Task: estimate the DFT (r2SCAN) result for Y3Zn2In2 (C2/m).
Answer: Zn–Zn nearest-neighbor distance 2.57 Å, NN Zn–In separation 2.75 Å and NN Y–Zn separation 2.95 Å

Q: What does DFT (r2SCAN) give for PtLaGeSi (Cmcm)?
A: The NN Pt–Si separation is 2.45 Å, the NN Pt–Ge separation is 2.52 Å and the NN La–Si separation is 3.27 Å.

Task: estimate the DFT (r2SCAN) result for MnRu3Ga2 (Cmmm).
Answer: NN Ru–Ga separation 2.55 Å and NN Mn–Ru separation 2.59 Å

Task: estimate the DFT (r2SCAN) result for Cu3S2F2 (P2_1/c).
Answer: NN Cu–F separation 1.94 Å and NN Cu–S separation 2.24 Å

Task: estimate the DFT (r2SCAN) result for IrRu5Hf6 (Immm).
Answer: NN Hf–Ru separation 2.79 Å and NN Hf–Ir separation 2.81 Å

Q: What does DFT (r2SCAN) give for RuMn2V (F-43m)?
A: The Mn–Mn nearest-neighbor distance is 2.61 Å and the NN V–Ru separation is 2.61 Å.

Q: What does DFT (r2SCAN) give for Bi2Ti2ZrSc (I4mm)?
A: The Ti–Ti nearest-neighbor distance is 2.91 Å, the NN Ti–Bi separation is 2.94 Å, the NN Zr–Bi separation is 2.97 Å and the NN Sc–Bi separation is 2.98 Å.

Task: estimate the r2SCAN+rVV10 result for CaNaCs2Cl5 (Cmc2_1).
Answer: NN Na–Cl separation 2.59 Å, NN Ca–Cl separation 2.74 Å and NN Cs–Cl separation 3.29 Å

Task: estimate the DFT (r2SCAN) result for AlAg2BaF8 (P-1).
Answer: NN Al–F separation 1.80 Å, NN Ag–F separation 2.14 Å and NN Ba–F separation 2.71 Å

Q: What does DFT (r2SCAN) give for In2Ag5Mg (I4/mmm)?
A: The Ag–Ag nearest-neighbor distance is 2.92 Å, the NN Ag–In separation is 2.92 Å and the NN Mg–Ag separation is 2.92 Å.

Q: What does r2SCAN+rVV10 give for GaGeSe3 (P-31m)?
A: The Ge–Ge nearest-neighbor distance is 2.35 Å, the NN Ge–Se separation is 2.36 Å and the NN Ga–Se separation is 2.64 Å.

Q: What does r2SCAN+rVV10 give for BiLiI4 (P2/m)?
A: The NN Li–I separation is 2.98 Å and the NN Bi–I separation is 3.05 Å.

Q: What does DFT (r2SCAN) give for SrSbO2Br (Cmcm)?
A: The NN Sb–O separation is 2.09 Å, the NN Sr–O separation is 2.55 Å and the NN Sr–Br separation is 3.22 Å.

Task: estimate the DFT (r2SCAN) result for YbCmS3 (Cmcm).
Answer: NN Yb–S separation 2.63 Å and shortest Cm–S bond length 2.76 Å

Task: estimate the r2SCAN+rVV10 result for HgRb2SiTe4 (I-42m).
Answer: NN Si–Te separation 2.55 Å, NN Hg–Te separation 2.87 Å and NN Rb–Te separation 3.63 Å

Q: What does DFT (r2SCAN) give for Pd8Fe2Te (C2/m)?
A: The NN Fe–Pd separation is 2.54 Å and the NN Pd–Te separation is 2.68 Å.